DFT results

rhombohedral K4CrPtF12 [#166], +1% biaxial strain parallel to (0001) / DFT-PBE / maximum site-projected spin moment 1.605 μB / strain energy 0.263 meV/atom / average in-plane stress (σxx + σyy)/2 (tensile > 0) 0.254 GPa
FeCl3, two-dimensional crystal / DFT-PBE (remark: not the ground state) / maximum site-projected spin moment 3.863 μB
rhombohedral CuZnFe4O8 [#160] / DFT-r2SCAN / maximum site-projected spin moment 4.070 μB
monoclinic LiFeS2 [#12] / DFT-PBEsol / maximum site-projected spin moment 0.902 μB
tetragonal Sr2MnO4 [#139], strained +2.25% in shear between [100] and [001] / DFT (LDA) / maximum site-projected spin moment 2.398 μB / strain energy 1.413 meV/atom / tangential stress 1.663 GPa; vs experiment: unstrained Sr2MnO4 (K2NiF4 type, I4/mmm): ordered moment 2.42 μB (for Mn, along c, neutron diffraction)
monoclinic V2Ni2AgO8 [#14] / DFT-r2SCAN / maximum site-projected spin moment 1.680 μB
orthorhombic Mg2EuPd3In [#59] / PBE+U / maximum site-projected spin moment 6.740 μB
monoclinic VP2O7 [#14], -2.4% biaxial strain parallel to (001) / DFT-PBEsol / maximum site-projected spin moment 0.802 μB / strain energy 5.775 meV/atom / average in-plane stress (σxx + σyy)/2 (tensile > 0) -2.769 GPa